{"formula": "intermediate of the gas-phase reaction HfCl4 + SiH3OSiOSiH3 → Hf(SiCl(OSiH3)2)Cl3", "case": "singlet, with both the old and the new bonds; second reactant: a molecular model of a twofold Si, which is a silylene; surface modeled: silica", "xc": "ωB97X-D3(BJ)", "entropy relative to the separated reactants at 298 K and 1 bar [J/(mol K)]": -194.6, "r(Hf–O) for the extra bond linking the two reactants [Å]": 2.21, "Mayer bond order of the extra hafnium–oxygen bond connecting the two reactant fragments": 0.40, "q_Hirshfeld (first reactant fragment) [e]": -0.07}
{"formula": "the product complex of the gas-phase ligand exchange AlH(CH3)2 + SiH2Cl2 → Al(CH3)2Cl + SiH3Cl", "case": "singlet", "xc": "ωB97X-D3(BJ)", "entropy relative to the separated reactants at 298 K and 1 bar [J/(mol K)]": -153.1, "r(Al–Cl) for the extra bond linking the two reactants [Å]": 2.55, "Mayer bond order of the extra aluminum–chlorine bond connecting the two reactant fragments": 0.32, "q_Hirshfeld (first reactant fragment) [e]": 0.00}
{"formula": "the reactant complex of the gas-phase ligand exchange AlCl3 + Zn(C2H5)2 → Al(C2H5)Cl2 + Zn(C2H5)Cl", "case": "singlet", "xc": "ωB97X-D3(BJ)", "entropy relative to the separated reactants at 298 K and 1 bar [J/(mol K)]": -178.9, "r(Al–C) for the extra bond linking the two reactants [Å]": 2.33, "Mayer bond order of the extra aluminum–carbon bond connecting the two reactant fragments": 0.33, "Al–H bond length for the shorter additional bond between the two reactants [Å]": 2.06, "Mayer BO (Al-H, shorter additional reactant–reactant bond)": 0.15, "aluminum–hydrogen interatomic distance (longer additional reactant–reactant bond) [Å]": 2.07}
{"formula": "pre-reactive complex for gas-phase ligand exchange between RuCl4 and SiH3N(CH3)2 to give Ru(N(CH3)2)Cl3 and SiH3Cl", "case": "spin multiplicity 1", "xc": "ωB97X-D3(BJ)", "remark": "a ground state's spin is unsure", "entropy relative to the separated reactants at 298 K and 1 bar [J/(mol K)]": -189.1}
{"formula": "pre-reaction complex of the gas-phase ligand exchange InF3 + Si2H6 → InHF2 + SiH3SiH2F", "case": "spin multiplicity 1", "xc": "ωB97X-D3(BJ)", "entropy relative to the separated reactants at 298 K and 1 bar [J/(mol K)]": -133.9, "r(In–Si) for the extra bond linking the two reactants [Å]": 3.10, "Mayer bond order of the extra indium–silicon bond connecting the two reactant fragments": 0.15, "q_Hirshfeld (first reactant fragment) [e]": -0.17}
{"formula": "reactant complex of the gas-phase oxidative addition Rh(acac)(CO) + HCl → RhH(acac)Cl(CO)", "case": "singlet; acac: acetylacetonate", "xc": "ωB97X-D3(BJ)", "entropy relative to the separated reactants at 298 K and 1 bar [J/(mol K)]": -140.1, "q_Hirshfeld (first reactant fragment) [e]": -0.17}
{"formula": "reactant complex of the gas-phase oxygen transfer RhCp + N2O → RhOCp + N2", "case": "triplet state", "xc": "ωB97X-D3(BJ)", "entropy relative to the separated reactants at 298 K and 1 bar [J/(mol K)]": -123.5, "r(Rh–N) for the extra bond linking the two reactants [Å]": 2.06, "Mayer bond order of the extra rhodium–nitrogen bond connecting the two reactant fragments": 0.25, "q_Hirshfeld (first reactant fragment) [e]": -0.03, "net spin population on the first reactant fragment": 1.89}
{"formula": "reactant complex of the gas-phase protolysis Ni(acac)2 + HCl → Ni(acac)Cl + Hacac", "case": "triplet; Hacac: acetylacetone (enol), acac: acetylacetonate", "xc": "ωB97X-D3(BJ)", "remark": "a ground state's spin is unsure", "entropy relative to the separated reactants at 298 K and 1 bar [J/(mol K)]": -131.3}
{"formula": "pre-reactive complex for gas-phase ligand exchange between HfCl4 and SiH3N(CH3)2 to give Hf(N(CH3)2)Cl3 and SiH3Cl", "case": "spin multiplicity 1", "xc": "ωB97X-D3(BJ)", "entropy relative to the separated reactants at 298 K and 1 bar [J/(mol K)]": -179.9, "q_Hirshfeld (first reactant fragment) [e]": -0.18}
{"formula": "pre-reaction complex of the gas-phase ligand exchange TaI5 + AlCl3 → TaClI4 + AlCl2I", "case": "spin multiplicity 1", "xc": "ωB97X-D3(BJ)", "entropy relative to the separated reactants at 298 K and 1 bar [J/(mol K)]": -159.0, "q_Hirshfeld (first reactant fragment) [e]": 0.39}
{"formula": "intermediate of the gas-phase ligand exchange Nb(N(CH3)2)5 + AlH3 → NbH(N(CH3)2)4 + AlH2(N(CH3)2)", "case": "singlet state, after bond formation but before bond cleavage", "xc": "ωB97X-D3(BJ)", "entropy relative to the separated reactants at 298 K and 1 bar [J/(mol K)]": -168.4, "r(Nb–Al) for the extra bond linking the two reactants [Å]": 2.92, "Mayer bond order of the extra niobium–aluminum bond connecting the two reactant fragments": 0.21, "q_Hirshfeld (first reactant fragment) [e]": 0.20}
{"formula": "the reactant complex of the gas-phase protolysis WO2Cl2 + N2H4 → WO2(NH2NH)Cl + HCl", "case": "singlet", "xc": "ωB97X-D3(BJ)", "entropy relative to the separated reactants at 298 K and 1 bar [J/(mol K)]": -167.9, "q_Hirshfeld (first reactant fragment) [e]": -0.32}